First-principles data

| Compound | Symmetry | Case | Functional | EPC constant λ |
|---|---|---|---|---|
| GaPdSc | Pnma | - | linear response in r²SCAN | 0.63 |
| Ti2GeN | P63/mmc | - | linear response in PBEsol | 0.39 |
| Al5Zr4 | I4/mmm | - | linear response in r²SCAN | 0.49 |
| In2BaGe2 | P-3m1 | - | linear response in r²SCAN | 0.11 |
| CuRhZr | Cmcm | - | linear response in r²SCAN | 0.41 |
| Nb5TiC5 | C2/m | - | linear response in r²SCAN | 0.48 |
| Cd3Ni2Dy2 | Cmmm | - | linear response in r²SCAN | 0.39 |
| In4PdMg | I4/mcm | - | linear response in r²SCAN | 0.53 |
| CdEr4S2 | Cmcm | - | linear response in r²SCAN | 0.40 |
| Sc6ZnS4 | C2/m | spin-orbit: if heavy | linear response in r²SCAN | 0.29 |
| Sc2Zr3N4 | C2/m | - | linear response in r²SCAN | 0.51 |
| YIn7 | Fm-3m | - | linear response in r²SCAN | 0.86 |
| Hf3Si2 | P4/mbm | - | linear response in PBEsol | 0.38 |
| InZr3 | Pm-3m | - | linear response in r²SCAN | 0.42 |
| GaTi2N | P63/mmc | - | linear response in PBEsol | 0.26 |
| Sc4YO | Cmcm | - | linear response in r²SCAN | 0.45 |